Computed values

Compound  Symmetry  System  Functional  Result
Mo₂S₇SeW₂  Pm, monoclinic  [010] axis strained by -3%, remaining dimensions unchanged  HSE06@PBE  calculated band gap 1.3 eV
A15 SiV₃  -  under an applied pressure of 4 GPa  PET-OMat-S (machine-learned potential)  lowest optical phonon at the zone centre (negative if imaginary) 171.3 cm⁻¹